crystal, symmetry, functional, result
Nb2 O9 Ra3 Ti1, "C2/m, No. 12", r²SCAN+U, size of the spin moment per titanium atom with spin-orbit interaction included 0.72 μB
K4 Np1 O12 Pu3, "C2/m, No. 12", r²SCAN+U, size of the spin moment per neptunium atom with spin-orbit interaction included 0.98 μB